At the r²SCAN level, an In atom (bonded to 5 O; 3.30 Å from the defect) at interstitial H (charge -1; as H on metal; nearest metals In at 1.8 Å, In at 2.0 Å, Ga at 3.0 Å, Ga at 3.0 Å and In at 3.1 Å) in glassy InGaZnO4 (remark: such values missed their lab check, which had only other elements; a learned potential made the glass; usually not the lowest form at this charge; includes a lasting rearrangement of the glass) shows a quadrupole coupling C_Q of ¹¹⁵In of -246 MHz and a field-gradient asymmetry η of 0.50.